Calculated properties

According to r2SCAN, LaPu$_2$O$_6$ (P$\bar{3}$m1) has a formation enthalpy of -3.48 eV per atom.
At the r2SCAN level, MgTiF$_6$ (magnesium hexafluorotitanate) (R$\bar{3}$) shows a modulus of rigidity of 31 GPa and an elastic modulus (E) of 58 GPa.
At the r2SCAN level, K3Co2F7 (I4/mmm) shows a formation enthalpy of -2.67 eV per atom.
According to r2SCAN, a CaAg$_2$O$_4$(101) slab (I4$_1$/a) (remark: may be polar) has a specific surface energy of 1.46 J m-2.
At the r²SCAN+rVV10 level, AgZnGaS$_3$ (Cm) shows a formation enthalpy of -0.72 eV per atom.
At the r²SCAN+U level, Li$_2$Mn$_3$O$_7$ (P$\bar{1}$) shows a bulk elastic modulus of 99 GPa.
At the r²SCAN+U level, T-phase bismuth ferrite shows a density ρ of 7.83 g cm⁻³ and an energy above the lowest-energy combination of other phases of 19 meV per atom. In the lab, BiFeO3 (perovskite, R3c) shows a density of 8.331 g/cm³ (from unit-cell volume).
At the r2SCAN level, Fe$_{13}$Co$_3$ (P4/mmm) shows a modulus of rigidity of 89 GPa and an elastic modulus (E) of 232 GPa.
At the r2SCAN level, FeS2Cl5 (P1) shows a bulk elastic modulus of 4 GPa.
According to r2SCAN, an YMgCo$_2$Ni$_2$(112) slab (Imm2) has a specific surface energy of 1.87 J m-2.
At the r²SCAN+rVV10 level, the (211) face of NaSCN (sodium thiocyanate) (Pnma) shows a specific surface energy of 0.28 J m-2.
At the r²SCAN+U level, V2Si2O7 (P-1) shows an average volume per atom of 10.8 Å³ per atom.
According to r2SCAN, the (100) face of CaAlSiN$_3$ (CASN) (Cc) (remark: may be polar) has a specific surface energy of 2.06 J m-2.
At the r2SCAN level, TaCoNi$_2$ (Pmmn) shows a largest atomic magnetic moment of 1.39 μ_B, a J$_s$ of 0.00 T, a Fermi-level spin polarization magnitude of 0.00 % and an energy of the lowest non-ferromagnetic order relative to the ferromagnetic state of -84 meV per magnetic atom.
According to r²SCAN+rVV10, PtSnSi (R$\bar{3}$m) has a formation enthalpy of -0.43 eV per atom.
At the HSE06 level, Ba3Ca2Si2N6 (C2/c) shows a computed E$_g$ of 2.67 eV.
According to r²SCAN+rVV10, In8Bi7Sb (F-43m) has a bulk elastic modulus of 39 GPa.
According to r2SCAN, ZnInPS (R3m) has a formation enthalpy of -0.61 eV per atom.
At the r2SCAN level, alpha-beryllium sulfate shows a density ρ of 2.50 g cm⁻³, an energy above the lowest-energy combination of other phases of -185 meV per atom and a cohesion energy of 5.00 eV per atom. In the lab, BeSO4 (I-4) shows a density of 2.443 g/cm³ (tetragonal, 298 K).
At the HSE06 level, SrMg$_5$P$_4$ (P$\bar{3}$m1) shows a computed lowest direct bandgap of 2.70 eV.
At the r2SCAN level, the (01-12) surface of Mn2Fe7 (P-3m1) shows a specific surface energy of 2.03 J m-2.
At the r²SCAN+DMFT at 600 K with a fixed double counting, paramagnetic level, Sr2Fe2Sn2N (C2/m) shows an energy gap from paramagnetic DMFT of 0.0 eV, a maximum DMFT instantaneous local moment √⟨m_z²⟩ of 2.13 μ_B and a largest PM-state long-lived site magnetic moment along one axis calculated with DMFT of 1.01 μ_B.
At the r²SCAN+rVV10 level, Mo2SeS3 (P3m1) shows an average volume per atom of 18.7 Å³ per atom.
At the r2SCAN level, Mg$_2$Ir$_6$B (Fm$\bar{3}$m) shows a net magnetic moment μ of 0.00 μB/atom.